DFT results

* NbBiLi2O6 (R-3), under 8 GPa: DFT-PBE dilatation ΔV/V -5.725 %
* Li2AsCl (P-6m2), under 6 GPa: DFT-PBEsol dilatation ΔV/V -13.87 %
* Cd2SnSe2Te (P3m1), under 6 GPa: DFT-PBEsol dilatation ΔV/V -7.800 %
* ZnSnO3 (R32), at 7.5 GPa: DFT-PBEsol dilatation ΔV/V -3.950 %
* Ge2ZrSnO6 (R3m), under 3 GPa: DFT-PBEsol dilatation ΔV/V -2.522 %
* lutetium orthotantalate (LuTaO4) (P-4m2), under 15 GPa: DFT-PBE dilatation ΔV/V -7.081 %
* Zn2Mg3O5 (R-3m), under 2 GPa: DFT-PBE dilatation ΔV/V -1.230 %
* ScInN2 (R-3m), at 8 GPa: DFT-PBE dilatation ΔV/V -4.002 %
* CoLiOSe (R3m), under 1.5 GPa: DFT-PBEsol dilatation ΔV/V -2.977 %
* Zr2SrBaS6 (P-6m2), under 1 GPa: DFT-PBEsol dilatation ΔV/V -1.971 %
* MoReSe4 (P-6m2), at 3 GPa: r2SCAN+D3(BJ) dilatation ΔV/V -5.925 %
* MoAsBr (R3m), under 2 GPa: PBE+D3(BJ) dilatation ΔV/V -3.268 %
* Mn2NiAuSb2 (R3m), at 4 GPa: DFT-PBEsol dilatation ΔV/V -3.427 %
* yttrium orthotantalate (YTaO4) (P-4m2), under 6 GPa: DFT-PBEsol dilatation ΔV/V -2.917 %
* BiAu2 (P63/mmc), under 1 GPa: DFT-PBEsol dilatation ΔV/V -0.897 %
* Nb3VN4 (R-3m), under 10 GPa: DFT-PBEsol dilatation ΔV/V -2.796 %
* VTaS5 (I4mm), under 3 GPa: DFT-PBEsol dilatation ΔV/V -5.360 %
* Ti2CaBaO6 (P4/mmm), under 12 GPa: DFT-r2SCAN dilatation ΔV/V -5.554 %
* scandium orthoniobate (ScNbO4) (P-4m2), under 6 GPa: DFT-PBEsol dilatation ΔV/V -3.011 %
* RbGeBr2I (P4/mmm), under 2 GPa: DFT-PBE dilatation ΔV/V -7.741 %
* MoAlN2 (P-3m1), under 6 GPa: DFT-PBEsol dilatation ΔV/V -1.842 %
* calcium trisulfide (CaS3) (Pmm2), under 2 GPa: DFT-PBEsol dilatation ΔV/V -3.917 %
* MgSn3O4 (P4mm), at 2 GPa: PBE+D3(BJ) dilatation ΔV/V -6.189 %
* NbLiNCl (P-6m2), under 12 GPa: DFT-PBEsol dilatation ΔV/V -11.82 %
* GaAgOTe (R3m), under 4 GPa: DFT (LDA) dilatation ΔV/V -6.642 %
* AgLaO2 (P63/mmc), under 10 GPa: DFT-PBE dilatation ΔV/V -8.658 %
* 2H-barium manganese trioxide (P63/mmc), under 4.5 GPa: DFT-PBEsol (remark: not the ground state) dilatation ΔV/V -4.389 %
* Zr2NO (R-3m), under 2.5 GPa: DFT-PBEsol dilatation ΔV/V -1.063 %
* 4H-SiC (P63mc), at 6 GPa: DFT-PBEsol dilatation ΔV/V -2.533 %
* InBSb2 (R3m), under 3 GPa: DFT-r2SCAN dilatation ΔV/V -4.858 %
* SnGe2Si5 (P3m1), under 6 GPa: DFT-r2SCAN dilatation ΔV/V -6.367 %
* PbCdSe2 (P4mm), under 2 GPa: r2SCAN+rVV10 dilatation ΔV/V -6.126 %